{"formula": "olivine cadmium orthogermanate(100) slab", "xc": "DFT (r2SCAN)", "ionisation energy [eV]": 6.16}